## hexagonal Mn2Ti (P6_3/mmc), -1% biaxial strain in the (0001) plane
GGA-PBE results
lattice parameter a: 4.682 Å
cell parameter along the c axis: 7.883 Å
density: 7.002 g/cm^3
average nearest-neighbor distance ⟨d_NN⟩: 2.452 Å
shortest Ti–neighbor distance in the first coordination shell: 2.749 Å
maximum distance from Ti to its first-shell neighbors: 2.942 Å
experiment: unstrained Mn2Ti (MgZn2 type (C14), P63/mmc): a = 4.826, c = 7.924 Å